Ba3In2O6 (I4/mmm), ion: Li, by: interstitial, directions: 1 / HSE06 (on a learned potential's structures, which DFT didn't relax again where its forces were small, with any size correction from that potential's own relaxations, and in HSE06's lattice) / HSE06-calculated migration energy E_m of Li_i along the easiest route: 0.879 eV